ZnCu2Pt in No. 123; r2SCAN; K0 181 GPa
Hf12Pb5B6Bi4 in No. 189; PBEsol; K0 76 GPa
enargite Cu3AsS4; r2SCAN; K0 82 GPa
GaRh2Sc in No. 225; r2SCAN; K0 182 GPa
LiScTe2 in R-3m; r2SCAN; K0 37 GPa
MgCaSbBr in No. 186; r2SCAN+rVV10; K0 37 GPa
Ag4PbHgZn4As6O24 in No. 5; r2SCAN; K0 108 GPa
IrBaSb2 in No. 63; r2SCAN+rVV10; K0 75 GPa